1. Nb₃Se₂S₂ [P6₃/m], random alloy: DFT-r2SCAN formation energy -1.16 eV per atom
2. L-LiTa₃O₈: DFT-r2SCAN formation energy -3.04 eV per atom
3. Mg3Nb6O11 [P-3m1]: DFT-r2SCAN formation energy -2.68 eV per atom
4. Sr(VO)₂(PO₄)₂ [Fdd2]: r²SCAN+U formation energy -2.73 eV per atom
5. Co₂Mn₀.₅Nb₀.₅Ga [Fm-3m], random alloy: DFT-r2SCAN formation energy -0.28 eV per atom
6. WₓRh₁₋ₓO₂ (x = 0.25) [P4₂/mnm], random alloy: r²SCAN+U formation energy -1.38 eV per atom
7. Y3C2 [P-3m1]: r²SCAN+rVV10 formation energy -0.43 eV per atom
8. CdSnAsP [I-42d], random alloy: r²SCAN+rVV10 formation energy -0.17 eV per atom
9. Ta₅VC₆ [C2/m]: DFT-r2SCAN formation energy -0.66 eV per atom
10. MgTe₁₋ₓSeₓ (x = 0.511) [F-43m], random alloy: r²SCAN+rVV10 formation energy -1.23 eV per atom
11. Cu0.125Ag0.875AlTe2 [I-42d], random alloy: r²SCAN+rVV10 formation energy -0.40 eV per atom
12. La₂Si₂O₇ [P1]: DFT-r2SCAN formation energy -3.47 eV per atom